According to HSE06 hybrid DFT, a complex of C incorporated on the Si sublattice and Sn incorporated on the Si sublattice in α-quartz SiO2 (charge +1, spin 1/2, about C1 symmetry, nucleus: O with 2 Si at 1.60 to 1.62 Å, 2.56 Å from the atom with the most spin) has an oxygen-17 hyperfine interaction tensor eigenvalue closest to zero of 7.77 MHz, a principal component of A(¹⁷O) with the second-largest magnitude of 7.81 MHz, a ¹⁷O A-tensor eigenvalue of largest magnitude of -22.3 MHz and a core contribution to the ¹⁷O Fermi contact term of 8.13 MHz. At the HSE06 hybrid DFT level, Fe incorporated on the Hf sublattice in monoclinic HfO2 (charge 0, spin 2, about C1 symmetry, nucleus: O with 1 Fe at 1.89 Å and 2 Hf at 2.08 to 2.09 Å, 1.89 Å from the atom with the most spin) (remark: the ground state is unsure) shows an oxygen-17 hyperfine interaction tensor eigenvalue closest to zero of 5.15 MHz, a principal component of A(¹⁷O) with the second-largest magnitude of -7.18 MHz, a ¹⁷O A-tensor eigenvalue of largest magnitude of -11.6 MHz and a core contribution to the ¹⁷O Fermi contact term of -2.31 MHz.